First-principles data

With r2SCAN+rVV10, we obtain for Cs2CaInSb2 in Ibam a Vzz(Cs) of 2.73 ×10²¹ V/m², a cesium electric field gradient (EFG) asymmetry parameter of 0.94, an abs(CQ) for Cs of 0.226 MHz, a highest nuclear quadrupole resonance frequency of cesium of 0.044 MHz, a Vzz(Ca) of -1.34 ×10²¹ V/m² and a calcium electric field gradient (EFG) asymmetry parameter of 0.95. With DFT (r2SCAN), we obtain for Mg16ZnAl12 in I-43m, cubic a Vzz(Zn) of 0.00 ×10²¹ V/m², a Vzz(Al) of 0.15 ×10²¹ V/m², an aluminum electric field gradient (EFG) asymmetry parameter of 0.74, an abs(CQ) for Al of 0.541 MHz and a highest nuclear quadrupole resonance frequency of aluminum of 0.149 MHz. Calculations on RuPt2Al4 in R-3m, rhombohedral with DFT (r2SCAN) yield a Vzz(Ru) of -1.40 ×10²¹ V/m², a ruthenium electric field gradient (EFG) asymmetry parameter of 0.00, an abs(CQ) for Ru of 15.5 MHz and a highest nuclear quadrupole resonance frequency of ruthenium of 4.66 MHz. Calculations on SrCu11 in I41/amd with DFT (r2SCAN) yield a Vzz(Sr) of 1.41 ×10²¹ V/m², a strontium electric field gradient (EFG) asymmetry parameter of 0.00, an abs(CQ) for Sr of 10.4 MHz and a highest nuclear quadrupole resonance frequency of strontium of 1.73 MHz. Calculations on LaAg2O4 in C2/c, monoclinic with DFT (r2SCAN) yield a Vzz(La) of 2.15 ×10²¹ V/m², a lanthanum electric field gradient (EFG) asymmetry parameter of 0.66, an abs(CQ) for La of 10.7 MHz and a highest nuclear quadrupole resonance frequency of lanthanum of 2.19 MHz. With DFT (r2SCAN), we obtain for RhSi4As4 in P1, triclinic a Vzz(Rh) of -1.93 ×10²¹ V/m² and a rhodium electric field gradient (EFG) asymmetry parameter of 0.95. Calculations on MnZrF6 in R-3 with r2SCAN+U yield a Vzz(Mn) of -0.155 ×10²¹ V/m², a manganese electric field gradient (EFG) asymmetry parameter of 0.00, an abs(CQ) for Mn of 1.24 MHz, a highest nuclear quadrupole resonance frequency of manganese of 0.372 MHz, a Vzz(Zr) of -0.27 ×10²¹ V/m² and a zirconium electric field gradient (EFG) asymmetry parameter of 0.00. Calculations on Co2MnO6 in Cmce with r2SCAN+U+rVV10 yield a Vzz(Co) of 12.9 ×10²¹ V/m², a cobalt electric field gradient (EFG) asymmetry parameter of 0.06, an abs(CQ) for Co of 131 MHz, a highest nuclear quadrupole resonance frequency of cobalt of 28.1 MHz, a Vzz(Mn) of 2.45 ×10²¹ V/m² and a manganese electric field gradient (EFG) asymmetry parameter of 0.07. Calculations on CaMg2BiN in P4/mmm, tetragonal with DFT (r2SCAN) yield a Vzz(Ca) of -6.75 ×10²¹ V/m², a calcium electric field gradient (EFG) asymmetry parameter of 0.00, an abs(CQ) for Ca of 6.66 MHz, a highest nuclear quadrupole resonance frequency of calcium of 1.43 MHz, a Vzz(Mg) of -4.01 ×10²¹ V/m² and a magnesium electric field gradient (EFG) asymmetry parameter of 0.10. With DFT (r2SCAN), we obtain for Na3Sc3ZrSe8 in R-3m, rhombohedral a Vzz(Na) of -0.24 ×10²¹ V/m², a sodium electric field gradient (EFG) asymmetry parameter of 0.38, an abs(CQ) for Na of 0.609 MHz, a highest nuclear quadrupole resonance frequency of sodium of 0.312 MHz, a Vzz(Sc) of -0.21 ×10²¹ V/m² and a scandium electric field gradient (EFG) asymmetry parameter of 0.87. Calculations on Sr2GaSbP in P2_1/m, monoclinic with r2SCAN+rVV10 yield a Vzz(Ga) of -5.96 ×10²¹ V/m², a gallium electric field gradient (EFG) asymmetry parameter of 0.04, an abs(CQ) for Ga of 24.6 MHz, a highest nuclear quadrupole resonance frequency of gallium of 12.3 MHz, a Vzz(Sb) of -15.7 ×10²¹ V/m² and an antimony electric field gradient (EFG) asymmetry parameter of 0.88. With r2SCAN+rVV10, we obtain for Au3SnSb in P2_1/m, monoclinic a Vzz(Sn) of -7.16 ×10²¹ V/m², a tin electric field gradient (EFG) asymmetry parameter of 0.85, a Vzz(Sb) of -17.8 ×10²¹ V/m², an antimony electric field gradient (EFG) asymmetry parameter of 0.81, an abs(CQ) for Sb of 234 MHz and a highest nuclear quadrupole resonance frequency of antimony of 63.7 MHz.